Simulation summary

Compound  Symmetry  Case  Method  ¹⁷O HFC principal value A_ii (lowest in magnitude) [MHz]  ¹⁷O HFC principal value A_ii (second largest in magnitude) [MHz]  Oxygen-17 hyperfine interaction tensor eigenvalue farthest from zero [MHz]  Core spin-polarisation contribution to A_iso(¹⁷O) [MHz]
α-quartz SiO2  P3221  C on Si's site next to N on O's site, charge 0, spin 1/2, about C1 symmetry, nucleus: O with 1 C at 1.39 Å and 1 Si at 1.64 Å, 2.29 Å from the atom with the most spin  DFT-HSE06  3.55  4.11  -15.8  5.00